r2SCAN+U and HSE06 gives Nd2Mo2O7 in I41/a a highest LO frequency of the IR-active modes of 655 cm⁻¹.
r2SCAN+U and HSE06 gives Mg2MnSnO6 in R3 a highest LO frequency of the IR-active modes of 750 cm⁻¹.
r2SCAN and r2SCAN+rVV10 predicts that Ba3Sr2CaS6 in C2/m has a highest LO frequency of the IR-active modes of 287 cm⁻¹.
r2SCAN and r2SCAN+rVV10 predicts that ZnC2S2O6F6 in R-3 has a highest LO frequency of the IR-active modes of 1311 cm⁻¹.